reaction Pt(CH<sub>3</sub>)(CO)<sub>2</sub>* → Pt(CH<sub>3</sub>)(CO)* + CO* on Si-terminated PtSi(011) (axes b < a < c)
functional: rev-vdW-DF2
Pt–C distance in the transition state, breaking bond: 3.06 Å
abs(ν<sub>imag</sub>) at the TS, rigid slab: 49 cm⁻¹
net QTAIM charge on the adsorbate in the transition state: -0.72 e
zero-point energy correction to the forward activation energy: -0.05 eV